LAK on r²SCAN geometries gives an O atom (bonded to 1 In, 2 Ga and 1 Zn; 3.71 Å from the defect) at an O vacancy holding two H (charge 0; as two H on metals; the missing O was bonded to 3 Zn; nearest metals Zn at 1.6 Å, Zn at 2.1 Å, Zn at 2.3 Å, Zn at 3.1 Å and In at 3.7 Å) in a-InGaZnO4 cooled at a rate of 270 × 10¹² K/s (remark: such values missed their lab check; a learned potential made the glass) an electric quadrupole coupling constant C_Q of the O-17 nucleus of 2.90 MHz.